Computed values

interstitial boron just below the Co/Si-terminated (110) surface of CoSi2, 1.2 B nm⁻², minimum-energy subsurface site no deeper than 2.15 Å / rev-vdW-DF2 (remark: a host atom moved far off its site) / lowest of the three vibrational frequencies of B (host atoms fixed): 376 cm⁻¹ / ν_mid(B) (middle of 3 modes, fixed host): 432 cm⁻¹ / highest of the three B normal-mode frequencies in a rigid host: 599 cm⁻¹